Computed values

At the r2SCAN level, orthorhombic Cu1 Hg2 In1 S4 in Pmn2_1 shows an average volume of copper atoms by Bader partitioning of 14.3 Å3, an average volume of mercury atoms by Bader partitioning of 25.0 Å3, an average volume of indium atoms by Bader partitioning of 19.3 Å3 and an average volume of sulfur atoms by Bader partitioning of 26.2 Å3.